{"compound": "FeNiAg2", "space_group": "P4mm", "system": "on the lattice of FeNiCu2", "method": "LDA", "average DOS within approximately ±0.2 eV of the Fermi level [states/eV per atom]": 0.705, "average Fermi velocity [10⁵ m/s]": 3.533, "degree of spin polarisation around EF [%]": -29.04, "maximum local spin moment [μB]": 2.069}
{"compound": "CsCl-type SrTe", "space_group": "#221", "method": "PBEsol", "V/N [Å³/atom]": 32}
{"compound": "Mg3Lu4Al", "space_group": "P4/mmm", "system": "on the lattice of Mg3Sc4Al", "method": "SevenNet-0 (machine-learned potential)", "shear modulus (VRH average) [GPa]": 21.16, "polycrystalline Young's modulus (Hill) [GPa]": 58.04, "elastic modulus C11 [GPa]": 89.87, "elastic modulus C12 [GPa]": 65.89, "elastic modulus C13 [GPa]": 68.08, "elastic modulus C33 [GPa]": 92.73}
{"compound": "HIrS2", "space_group": "#31", "method": "rev-vdW-DF2", "hole effective mass (harmonic mean over directions) [m₀]": 0.273, "shear modulus (VRH average) [GPa]": 33.99, "polycrystalline Young's modulus (Hill) [GPa]": 82.57, "median optical transition energy E_med [eV]": 2.837, "Poisson's ratio from the Hill-averaged bulk and shear moduli": 0.214}
{"compound": "stannite Cu2CdSiTe4", "system": "+1.2% biaxial strain in the (110) plane", "method": "revPBE0", "calculated minimum direct band gap [eV]": 1.864}
{"compound": "Li2TaO3", "space_group": "#12", "system": "C2/m order", "method": "r2SCAN", "hole effective mass (harmonic mean over directions) [m₀]": 1.659}
{"compound": "Nb4WB6", "space_group": "Cmmm", "method": "RPA@PBEsol", "remark": "doubtful: it includes the strain energy of another functional's geometry", "formation enthalpy [eV per atom]": -0.7}
{"compound": "NpNi2Ge2", "space_group": "#123", "system": "+1.5% uniaxial strain along [001], other dimensions held", "method": "PBEsol+SOC", "remark": "doubtful: the result may owe much to the strain of another method's geometry", "average DOS within approximately ±0.4 eV of the Fermi level [states/eV per atom]": 1.607}
{"compound": "FePt2Ag", "space_group": "#123", "method": "LDA", "V/N [Å³/atom]": 14}
{"compound": "CsVCl3", "space_group": "#194", "method": "HSE06", "remark": "doubtful: the run may have ended in a false, metastable or unconverged electronic or spin state", "maximum local spin moment [μB]": 2.092, "experiment": "ordered moment = 1.97 μB (CsNiCl3 type, for V)"}
{"compound": "Sr6IrO", "space_group": "#162", "system": "+0.8% uniaxial strain along [0001]", "method": "HSE06", "V/N [Å³/atom]": 41}
{"compound": "HfTi3CN2", "space_group": "#1", "system": "-2.4% uniaxial strain along [100]", "method": "PBEsol", "V/N [Å³/atom]": 11}
{"compound": "ScMn2Al4", "space_group": "#139", "method": "PBEsol", "elastic modulus C13 [GPa]": 32.63, "elastic modulus C33 [GPa]": 299.1, "elastic modulus C44 [GPa]": 67.65, "maximum local spin moment [μB]": 2.005, "Poisson's ratio from the Hill-averaged bulk and shear moduli": 0.231, "vL (polycrystal) [km s⁻¹]": 7.177}
{"compound": "V2MoO8", "space_group": "Cmm2", "system": "-0.75% uniaxial strain along [100]", "method": "TASK", "calculated minimum direct band gap [eV]": 1.933}
{"compound": "Li6MoO6", "space_group": "#148", "method": "r2SCAN", "calculated minimum direct band gap [eV]": 3.118}
{"compound": "MnAuCoGe", "space_group": "F-43m", "method": "RPA@PBEsol", "remark": "doubtful: it includes the strain energy of another functional's geometry", "formation enthalpy [eV per atom]": 0.1}
{"compound": "Co4ZnGa3", "space_group": "#123", "method": "HSE06", "bulk modulus [GPa]": 194}
{"compound": "Co2AgSi4", "space_group": "#166", "method": "PBEsol", "calculated band gap [eV]": 0.0}
{"compound": "Ba6Ni5O15", "space_group": "#155", "system": "+2% biaxial strain in the (10-10) plane, other dimensions held", "method": "r2SCAN", "average nearest-neighbor distance [Å]": 2.056, "d_min(Ni–first shell) [Å]": 1.847, "largest Ni–ligand distance in the first coordination shell [Å]": 2.177}
{"compound": "MgV5O12", "space_group": "#5", "system": "-2% uniaxial strain along [100]", "method": "PBEsol", "magnetic moment [Bohr magnetons per atom]": 0.2}
{"compound": "BaTiS4", "space_group": "#15", "system": "+2% biaxial strain in the (100) plane, other dimensions held", "method": "r2SCAN", "remark": "doubtful", "hole effective mass (harmonic mean over directions) [m₀]": 1.217}
{"compound": "CaYB2S6", "space_group": "#148", "system": "at 0.5 GPa", "method": "PBEsol", "average DOS within approximately ±0.2 eV of the Fermi level [states/eV per atom]": 0.682}
{"compound": "TiV2CrC4", "space_group": "#160", "method": "PBEsol+DMFT", "maximum PM-phase persistent d-shell moment [μB]": 0.482, "maximum instantaneous local moment of a d shell [μB]": 1.945, "effective mass enhancement": 1.315}
{"compound": "Sc4CoCu3", "space_group": "#25", "method": "vdW-DF3-opt2", "average DOS within approximately ±0.2 eV of the Fermi level [states/eV per atom]": 0.739}